Calculated properties

Compound & System & Theory & Remark & ICOHP_avg,before of retained O–Ti back bonds for surface O that ends up bonded to 1 added H [eV] & Post-modification mean ICOHP of surviving back bonds to Ti at surface O bonded to 1 added H [eV] \\
\hline
a rearranged form of fluorinated rutile TiO2(110), with terminal F and bridging F, after adsorbing 5.2 HF per nm² & 1.15 nm² cell & r2SCAN+rVV10 & a rebuilt layer, which a real surface needn't reach; from a provisional projection; sensitive to the slab's thickness & -3.32 & -3.73 \\